Computed values

At the DD-PBE0 on HSE06 geometries level, Mg on In's site next to N on O's site in bixbyite In2O3 in Ia-3 (charge +2, spin 1, on the In site with 6 O at a mean 2.19 Å, about C1 symmetry, nucleus: In with 5 O at 2.10 to 2.18 Å and 1 N at 2.51 Å, 2.51 Å from the atom with the most spin) (remark: the isotropic part lacks core polarization) shows an isotropic hyperfine coupling constant a_iso for ¹¹⁵In of -6.60 MHz and a ¹¹⁵In dipolar hyperfine coupling T (A∥ = A_iso + 2T) of 6.69 MHz.